DFT results

## Ta-W compound TaW6 in R-3, (10-10) facet, d_slab = 6.8 Å
r2SCAN+D3(BJ) results
calculated electronic band gap: 0.0 eV

## ErTiGe (erbium titanium germanide), slab cut parallel to the (001) plane, about 8 Å thick, with gadolinium in place of the outermost erbium
GGA-PBEsol results
calculated electronic band gap: 0.0 eV